DFT results

Within PET-MAD-S 1.6 (machine-learned potential), CuPtSn8 (space group C222) (remark: doubtful) is found to have an energy of mixing ΔE_mix (reference states: PtSn4 and CuSn4, both in space group Ccce) of 22.71 meV atom⁻¹.